Calculated properties

Calculations on C16H6O8Pb2 (space group C2/m) with r2SCAN+rVV10 with HSE06 band edges yield a p-type pinning level above the valence band edge of 0.80 eV and an EC − EF at the n-type dopability limit of 0.61 eV.
With r2SCAN+rVV10 with HSE06 band edges, we obtain for P2TeS6 (space group R3) a p-type pinning level above the valence band edge of 0.22 eV.